First-principles data

| Compound | Space group | Theory | Remark | Result |
|---|---|---|---|---|
| Li3Lu2ScPt3Si3 | Imm2, orthorhombic | r2SCAN+SOC | doubtful | m_h* (harmonic average over directions) 0.353 m0 |
| CsBrF2 | R-3m, rhombohedral | PBEsol | doubtful | m_h* (harmonic average over directions) 3.289 m0 |
| SnPb3STe3 | Pmm2, orthorhombic | HSE06 | doubtful | m_h* (harmonic average over directions) 0.121 m0 |
| Sr3W2O9 | R-3m | LDA | doubtful | m_h* (harmonic average over directions) 1.361 m0 |
| BaC2N2Se2 | C2/c, monoclinic | r²SCAN | - | m_h* (harmonic average over directions) 2.458 m0 |
| NaPbIrH6 | F-43m | vdW-DF-cx | doubtful | m_h* (harmonic average over directions) 2.400 m0 |
| Sn5PbSiO8 | Imm2, orthorhombic | PBEsol | doubtful | m_h* (harmonic average over directions) 1.426 m0 |
| InAl4P5 | I-4, tetragonal | PBEsol | - | m_h* (harmonic average over directions) 0.319 m0; shear modulus (VRH average) 42.75 GPa; Hill-averaged Young's modulus 109.4 GPa; C11 130.7 GPa; C12 53.78 GPa |
| Rb2LuGaBrCl5 | P1, triclinic | TM | - | m_h* (harmonic average over directions) 0.794 m0 |
| Na3Ba2CaP2Bi | Amm2, orthorhombic | MGGAC | - | m_h* (harmonic average over directions) 0.459 m0 |
| YAlO3 | R-3, rhombohedral | LDA | - | m_h* (harmonic average over directions) 1.596 m0 |
| Cs3KAg2P2 | Pm, monoclinic | PBEsol | - | m_h* (harmonic average over directions) 1.621 m0; shear modulus (VRH average) 8.06 GPa; Hill-averaged Young's modulus 21.39 GPa; Poisson's ratio (Voigt–Reuss–Hill average) 0.327; speed of sound (longitudinal, polycrystalline) 2.596 km s⁻¹ |
| KInW2O8 | P-3m1, trigonal | optB88-vdW | doubtful | m_h* (harmonic average over directions) 2.820 m0 |
| Mg2HfZrN4 | P2/m, monoclinic | MS1 | - | m_h* (harmonic average over directions) 0.470 m0 |
| ZnHfF6 | Fm-3m, cubic | r²SCAN | doubtful | m_h* (harmonic average over directions) 1.238 m0 |
| MgTiN2 | Pmmn | LDA | - | m_h* (harmonic average over directions) 0.442 m0 |